First-principles data

According to HSE06 hybrid DFT, Mg2Cd5O7 (Imm2) has a calculated lowest direct band-gap energy E_dir of 1.694 eV. At the HSE06+D3 level, C4H12Br6O4Ta2 (P-1) (-3% biaxial strain in the (001) plane) shows a calculated lowest direct band-gap energy E_dir of 3.642 eV, an energy relative to the unstrained structure of 2.692 meV atom⁻¹ and a mean in-plane stress (negative in compression) of -0.873 GPa. According to HSE06 hybrid DFT, InGa3PSb3 (Amm2) (-3% biaxial strain in the (100) plane) has a calculated lowest direct band-gap energy E_dir of 0.502 eV and a median energy of optical excitations of 4.070 eV. At the r2SCAN meta-GGA level, La2ScAlO6 (P-6m2) shows a calculated lowest direct band-gap energy E_dir of 1.992 eV. According to LMBJ, CdHgZn2Se4 (Pm) has a calculated lowest direct band-gap energy E_dir of 1.619 eV. According to DFT (PBEsol), Ca4Zn2N2AsP (Pm) (on the lattice of Sr4Zn2N2AsP) has a calculated lowest direct band-gap energy E_dir of 0.643 eV. According to SCAN0, NaYO2 (sodium yttrium oxide) (R-3m) has a calculated lowest direct band-gap energy E_dir of 7.223 eV. At the HSE06+D3 level, C6H8O4 (P-1) shows a calculated lowest direct band-gap energy E_dir of 4.831 eV and a hole eff. mass (directional harmonic avg.) of 3.423 m_e. According to r2SCANh, Cd6SSe2Te3 (Pmm2) has a calculated lowest direct band-gap energy E_dir of 1.497 eV. At the PBEsol+D3(BJ) level, AlP (aluminum phosphide) (F-43m) (on the lattice of AlAs) shows a calculated lowest direct band-gap energy E_dir of 2.215 eV. In the lab, unstrained AlP (F-43m) shows a smallest direct gap of 3.62 eV. At the HSE06 hybrid DFT level, Cs3RhClF5 (Cm) (on the lattice of Rb3RhClF5) shows a calculated lowest direct band-gap energy E_dir of 4.274 eV. At the B1WC level, AgAuZnSiS4 (I-4) shows a calculated lowest direct band-gap energy E_dir of 1.879 eV.